ωB97M-V//ωB97X-D3(BJ) run on electron-impact ion-pair formation from gas-phase Ir(C₂H₄) giving C₂H₄⁺ + Ir⁻ (remark: not checked against measurements) finished: reaction threshold energy from thermochemistry at 0 K = 10.74 eV
ωB97M-V//ωB97X-D3(BJ) run on fragmentation of gaseous ZrO(OH)₂ into ZrO(OH) and OH⁻ upon electron capture (remark: not checked against measurements) finished: reaction threshold energy from thermochemistry at 0 K = 3.61 eV